- NbSn2 intermetallic in I4/mmm, #139, (001) surface plane, 4.6 Å film: r²SCAN+D3(BJ)-ATM γ_surf 1.21 J/m^2
- AgCrTiS4 in P2/m, neutral Cr interstitial, 28-atom cell, from the pure elements: DFT (PBEsol) defect formation energy 0.46 eV
- Mo5Ta2C3N4 in P-6m2, #187, P dopant on a C site (PC) (next to 3 Mo and 3 Ta), 8.33% P: HSE06 hybrid DFT (remark: doubtful: differences from other cells or methods may come from unequal k-meshes, smearings or other settings) density of electronic states g(E) within roughly 0.4 eV on either side of the Fermi level 0.325 states/eV per atom
- ordered Sn0.125Ge0.75Si0.125 in Pm, #6, P dopant on a Si site (PSi), 16.7% P: r2SCAN meta-GGA calculated electronic gap between occupied and empty levels 0.000 eV
- Bi2Se2Te in R3m, #160, free-standing 2D crystal, 2 layers: HSE06+D3 nearest-neighbor distance averaged over all atoms 2.961 Å, vertical distance between the top and bottom atoms 17.12 Å, average interlayer spacing 10.06 Å
- scandium silver antimonide (ScAg2Sb) in P4/mmm, #123: DFT (PBEsol) density of electronic states g(E) within roughly 0.4 eV on either side of the Fermi level 0.344 states/eV per atom
- HSbS2 in P-1, #2, neutral S vacancy defect (VS) (next to 1 Sb), 32-atom cell, from the pure elements: r²SCAN+D3(BJ) defect formation energy 1.49 eV
- Sn3Si5 in Pm, neutral O interstitial, 32-atom cell, Sn-rich: rMS-RPBEl (remark: doubtful: it includes the strain energy of another functional's geometry) defect formation energy -2.43 eV
- RuRhCoNi2 intermetallic in Cm, #8: WC (remark: doubtful: it includes the strain energy of another functional's geometry) mixing enthalpy with respect to Cm RuRhCo3 and Cm RuRhNi3 16.92 meV per atom
- thorium iridium silicide (ThIrSi3) in I4mm, #107, neutral interstitial H atom (H_i), 25-atom cell: r2SCAN meta-GGA density of electronic states g(E) within roughly 0.4 eV on either side of the Fermi level 0.343 states/eV per atom
- Ta2MoIr3 intermetallic in Pmc2_1, #26: MS1 (remark: doubtful: it includes the strain energy of another functional's geometry) ΔEf -0.53 eV/atom
- lanthanum iridium arsenide (LaIrAs2) in R-3m, #166, (11-20) surface plane, 4.1 Å film: r²SCAN+SOC vacuum work function 3.62 eV
- LaScAl2 intermetallic in Fm-3m, #225, neutral Al vacancy defect (VAl), 64-atom cell: HSE06 hybrid DFT density of electronic states g(E) within roughly 0.4 eV on either side of the Fermi level 0.380 states/eV per atom
- magnesium ruthenium hydride (Mg2RuH6) in Fm-3m, #225, (111) surface plane, 3.8 Å film: HSE06+BSE binding energy Eb of the lowest-energy direct exciton 2.157 eV, photon energy of the first optically allowed exciton resonance 3.809 eV
- Hf3Cu intermetallic in P4/mmm, #123, Zr dopant on a Hf site (ZrHf) (13-fold site), 1 in 24: HSEsol density of electronic states g(E) within roughly 0.4 eV on either side of the Fermi level 0.678 states/eV per atom
- Sc3Zr in C2/m, neutral Zr vacancy, 32-atom cell: DFT (PBEsol) density of electronic states g(E) within roughly 0.4 eV on either side of the Fermi level 1.486 states/eV per atom
- Ti8Co6PdPt intermetallic in P2/m, #10: DFT (PBEsol) (remark: doubtful) volume 13.4 A^3/atom
- YZr3Al8 intermetallic in R3m, #160, Nb dopant on a Zr site (NbZr) (next to 12 Al and 4 Zr), 1 in 12: HSE06 hybrid DFT density of electronic states g(E) within roughly 0.4 eV on either side of the Fermi level 0.303 states/eV per atom
- Ca2MgPd2 intermetallic in Immm, #71, (100) surface plane, 8.6 Å film: SevenNet-l3i5 (machine-learned potential) γ_surf 0.64 J/m^2
- Ta2Nb2AsP7 in P1: r2SCAN meta-GGA crystallographic density Dx 7.133 g/cc, nearest-neighbor distance averaged over all atoms 2.476 Å, lattice parameter a 4.754 Å, unit-cell edge length b 6.613 Å, cell parameter along the c axis 6.876 Å, average nearest-neighbor distance around As (CN = 6) 2.639 Å
- SnHfSe2Te2 in P-3m1, #164: r²SCAN+D3(BJ) density of electronic states g(E) within roughly 0.4 eV on either side of the Fermi level 0.142 states/eV per atom
- V2SiN2S2 in P-6m2, (11-20) surface, 4.5 Å film: HSE06 hybrid DFT (remark: doubtful) vacuum work function 6.13 eV
- LaAu2ZnGa intermetallic in I-4m2, #119, Ag dopant on an Au site (AgAu), 1 in 10: GAM density of electronic states g(E) within roughly 0.4 eV on either side of the Fermi level 0.727 states/eV per atom
- yttrium aluminum chloride (Y4AlCl5) in C2/m, #12, (010) surface plane, 3.7 Å film: HSE06 hybrid DFT valence band maximum below the vacuum level 3.17 eV
- Mn2Bi3 intermetallic in R-3c, #167: HSE06 hybrid DFT (remark: doubtful: it includes the strain energy of another functional's geometry) ΔEf 0.09 eV/atom
- Ca2MnPt4Ga3 in P-4m2, neutral Ca-on-Pt antisite (site 2 of 3), 30-atom cell: PBEsol+DMFT long-time d-shell moment in the paramagnet (maximum over sites) 3.752 μ_B, largest equal-time local magnetic moment of any d shell 3.861 μ_B
- Rh3GeBi2 in Cmc2_1, #36, (100) surface plane, 11.6 Å film: DFT-LDA (remark: doubtful: it includes the strain energy of another functional's geometry) γ_surf 0.98 J/m^2
- potassium difluorodioxoiodate in Pca2_1, #29, (100) surface plane, 4.1 Å film: SevenNet-l3i5 (machine-learned potential) γ_surf 0.16 J/m^2
- TlCuBiCl6 in C2, (100) surface, 13.8 Å film: r2SCAN meta-GGA valence band maximum below the vacuum level 6.98 eV
- CaPd2GeSi in P4/nmm: r²SCAN+SOC density of electronic states g(E) within roughly 0.4 eV on either side of the Fermi level 0.446 states/eV per atom
- sodium actinium iron hydride (NaAcFeH6) in P3m1, #156, neutral H self-interstitial (H_i), 27-atom cell, from the pure elements: DFT-LDA (remark: doubtful: it includes the strain energy of another functional's geometry) defect formation energy 0.07 eV
- Ti3NSe in Cmcm, #63: DFT (PBEsol) density of electronic states g(E) within roughly 0.2 eV on either side of the Fermi level 0.689 states/eV per atom, Voigt–Reuss–Hill shear modulus 85.51 GPa, Young's modulus (Voigt–Reuss–Hill average) 219.7 GPa, Voigt-Reuss-Hill Poisson ratio ν_VRH 0.285, aggregate compressional wave velocity VP 6.871 km s⁻¹, polycrystalline transverse sound velocity 3.770 km s⁻¹